Computed values

We ran PBEsol on Ta2W2Ru (I4/mmm) and found that its compression modulus is 282 GPa.
When tetragonal Ca₆AgAuAl₄ (I4/mmm) (at the lattice parameters of Ca₆AgAuIn₄) is calculated with PET-OMat-S (machine-learned potential) (remark: doubtful: it relaxed to a cell whose proportions differ from the given one's by over 8%), the minimum optical phonon frequency ω_min at the Γ point (imaginary modes negative) is -48.56 cm^-1.
We ran HSE06 on SnHfO4 (Pmmm) and found that its computed smallest direct gap is 3.840 eV.
When tetragonal IrPt₂Pd (P4/mmm) (at the lattice parameters of CoPt₂Pd) is calculated with LDA (remark: doubtful), the N(E) within ~0.2 eV of EF is 1.575 states/eV per atom.
We ran RPA@r²SCAN on 3R beta-CuCNS (R3m) and found that its formation energy from the elements is 0.13 eV atom⁻¹.
We ran r²SCAN on trigonal ZrTi₂Pt₃Si₃ (P3m1) ((0001)-plane biaxial strain: -1%) and found that its εzz (z normal to the (0001) plane) is 0.809 %.
We ran HSE06 on trigonal Li₄Se₃S (P3m1) and found that its volume per atom is 18.6 A^3/atom.
We ran r²SCAN on cubic W₃Ga (Pm-3n) and found that its formation energy from the elements is 0.05 eV atom⁻¹.
We ran r²SCAN on Ga5Al3P8 (P3m1) and found that its hole eff. mass (directional harmonic avg.) is 0.336 m0.
We ran r²SCAN on orthorhombic K₂Na₂MgZn₃P₄ (Fmm2) (remark: doubtful) and found that its hole eff. mass (directional harmonic avg.) is 0.576 m0.
We ran r²SCAN on orthorhombic AgAuSn₈ (C222) ((100)-plane biaxial strain: -1%) and found that its minimum optical phonon frequency ω_min at the Γ point (imaginary modes negative) is 24.66 cm^-1.
We ran HISS on cubic Mo₃As (Pm-3n) and found that its minimum optical phonon frequency ω_min at the Γ point (imaginary modes negative) is 111.0 cm^-1.
When tetragonal Au₃GaSb₂ (I4/mmm) is calculated with PET-OMat-S (machine-learned potential), the C44 is 0.76 GPa and the ν_VRH is 0.442.
We ran PBEsol on monoclinic Ti₄PAsBiSb (P2/m) ((001)-plane biaxial strain: +3%) and found that its minimum optical phonon frequency ω_min at the Γ point (imaginary modes negative) is 54.97 cm^-1.
We ran MACE-MPA-0 (machine-learned potential) on Ca3Sc4O9 (R3) and found that its C44 is 32.58 GPa, its ν_VRH is 0.310, its longitudinal acoustic velocity (polycrystalline average) is 7.574 km/s, its transverse sound velocity vt of the polycrystalline aggregate is 3.974 km/s and its Debye characteristic temperature from elastic data is 558.6 K.
When tetragonal Mg₂HfZrRh₄ (P4/mmm) is calculated with LDA, the volume per atom is 15.3 A^3/atom.